intermetallic MnFePd3Ni3 (Pmmm, orthorhombic); DFT (LDA); density of states within about 0.4 eV of the Fermi level 0.865 states/eV per atom; spin polarisation near the Fermi level -23.24 %; largest spin moment on one atom 3.641 μB
Pt2NiPdSi4 (Pm); WC; density of states within about 0.4 eV of the Fermi level 0.272 states/eV per atom
Hf4ZrN5 (hafnium zirconium nitride) (C2/m, monoclinic), neutral H_i, simulation box of 30 atoms; DFT (r2SCAN); density of states within about 0.4 eV of the Fermi level 0.277 states/eV per atom
TaTiGe2Si2 (C2, monoclinic), In_Si (10-fold site), 8.33% In doping; DFT (PBEsol); density of states within about 0.4 eV of the Fermi level 0.309 states/eV per atom
Ta3WSi2 (C2), As substituting for Si (next to 2 Si and 8 Ta), 8.33% As; DFT (PBE); density of states within about 0.4 eV of the Fermi level 0.639 states/eV per atom
intermetallic LaAlRu (Imma, orthorhombic), neutral V_Ru, (001) biaxial strain ε = +2.25% (indexed on the ordered crystal's axes), 24 atoms per cell; DFT (PBE); density of states within about 0.4 eV of the Fermi level 0.692 states/eV per atom
Ta2NbC3 (tantalum niobium carbide) (P-3m1, trigonal), Ti_Nb, sublattice concentration 1/4; DFT (r2SCAN); density of states within about 0.4 eV of the Fermi level 0.315 states/eV per atom
cubic Laves phase Zn2Hf, neutral Zn_Hf, simulation box of 24 atoms; DFT (r2SCAN); density of states within about 0.4 eV of the Fermi level 0.648 states/eV per atom
CuSn3O4 (copper tin oxide) (Pmm2, orthorhombic); DFT (PBE); density of states within about 0.4 eV of the Fermi level 0.234 states/eV per atom
ScFeGe (scandium iron germanide) (P31m, trigonal), neutral V_Ge (next to 6 Fe and 3 Sc), simulation box of 27 atoms; DFT (PBE); density of states within about 0.4 eV of the Fermi level 0.882 states/eV per atom; spin polarisation near the Fermi level -38.44 %; net spin moment of the cell 16.59 μB; largest spin moment on one atom 2.082 μB
intermetallic IrCoNiAl3 (P4mm, tetragonal), Ge_Al (next to 6 Al, 4 Ir and 4 Ni), 8.33% Ge doping; DFT (PBEsol); density of states within about 0.4 eV of the Fermi level 0.407 states/eV per atom; spin polarisation near the Fermi level 5.65 %; net spin moment of the cell 2.225 μB; largest spin moment on one atom 0.491 μB
CsO2 (I4/mmm), under -2% of biaxial strain in the (001) plane; BLYP; density of states within about 0.4 eV of the Fermi level 1.449 states/eV per atom
Sn3SiGe4 (P-43m); DFT (PBEsol); density of states within about 0.4 eV of the Fermi level 0.062 states/eV per atom
HfTiSi2 (Pmn21), As substituting for Si (next to 3 Hf, 2 Si and 4 Ti), 1 in 16; DFT (r2SCAN); density of states within about 0.4 eV of the Fermi level 0.325 states/eV per atom
TiIrO4 (Cmmm), neutral O vacancy (next to 2 Ir and 1 Ti), 24-atom cell; DFT (PBEsol); density of states within about 0.4 eV of the Fermi level 0.421 states/eV per atom
PtPdGe2 (platinum palladium germanide) (P21, monoclinic), neutral Pt_Pd, simulation box of 32 atoms; DFT (r2SCAN); density of states within about 0.4 eV of the Fermi level 0.309 states/eV per atom
Al4HfZrC5 (aluminum hafnium zirconium carbide) (R3m, rhombohedral); WC; density of states within about 0.4 eV of the Fermi level 0.155 states/eV per atom
VWMoSi6 (vanadium tungsten molybdenum silicide) (Fmm2, orthorhombic), neutral W_Si (next to 3 Mo, 5 Si, 1 V and 1 W), simulation box of 27 atoms; DFT (PBE) (remark: doubtful: the average over energy may be far from the value at the Fermi level itself, and can even change the other way); density of states within about 0.4 eV of the Fermi level 0.288 states/eV per atom
TiTaSi4 (titanium tantalum silicide) (F222, orthorhombic), Mo_Ti, sublattice concentration 1/6; DFT (PBEsol); density of states within about 0.4 eV of the Fermi level 0.317 states/eV per atom
intermetallic Pt3Al (I4/mcm, tetragonal), neutral V_Al, simulation box of 32 atoms; DFT (r2SCAN); density of states within about 0.4 eV of the Fermi level 0.585 states/eV per atom
lithium aluminide (LiAl) (R-3m, rhombohedral), biaxially strained by +2% in the (111) plane; DFT (r2SCAN); density of states within about 0.4 eV of the Fermi level 0.141 states/eV per atom
MoGeSi (I4mm, tetragonal), neutral Mo_Ge, simulation box of 27 atoms; DFT (LDA); density of states within about 0.4 eV of the Fermi level 0.346 states/eV per atom
Ga4Ta2ScYAs4 (C222, orthorhombic), neutral V_As (14-fold site), simulation box of 24 atoms; DFT (PBEsol); density of states within about 0.4 eV of the Fermi level 0.543 states/eV per atom
rock-salt niobium carbide (Fm-3m, cubic), Cl_C, 12.5% Cl doping; DFT (PBEsol); density of states within about 0.4 eV of the Fermi level 0.438 states/eV per atom